First-principles data

At the r2SCAN meta-GGA level, interstitial O atom in the vicinity of the a-Al2O3/a-InGaZn4O7 interface (0.1 Å into the amorphous Al2O3 from interface 1, bonded to 2 O at charge +2, bonded to 2 Al + 3 Zn at charge -2) (remark: one site in one model; a metastable level in HSE06; the glass itself may hold the carrier; includes a wider rearrangement of the stack; the defect moves or rebonds away from this site; not converged with the cell's size; the same calculation in HSE06 missed its lab check) shows a thermodynamic transition level ε(-1/-2) relative to the valence band maximum of amorphous InGaZn4O7 of 0.68 eV.

According to optB88-vdW//rev-vdW-DF2, the elementary step SiH4* → SiH3* + H* on NiSi2(111) (Si termination) with PF3 pre-adsorbed at 1.7 per nm² (1.15 nm² cell) (remark: the same calculation in rev-vdW-DF2 missed its lab check on clean surfaces' barriers) has an activation energy from the adsorbed reactant of 0.81 eV, a transition-state energy referenced to the vapor-phase reactant of 0.50 eV and an ETS(covered) − ETS(clean), both relative to the gas phase of -0.13 eV.

At the optB88-vdW//rev-vdW-DF2 level, MoCl5 adsorbed on Mo(321) precovered with 10.8 NH per nm² (1.11 nm² cell) (remark: the same calculation in rev-vdW-DF2 missed its lab check on clean surfaces; the layer rearranges into a higher form than its reference, and a lower one may exist; an adsorbed state may be short-lived; it may split as it lands) shows a change in adsorption energy relative to the clean surface (positive = weaker binding) of 3.29 eV.

According to HSE06 on r²SCAN geometries, an O atom (bonded to 1 Ga and 3 Zn at 1.83 to 2.06 Å) in amorphous In-Ga-Zn oxide (In:Ga:Zn = 1:3:6) (defect-free, quenched sample 7) (remark: such values missed their lab check; a learned potential made the glass) has an oxygen-17 quadrupolar coupling C_Q of 2.94 MHz.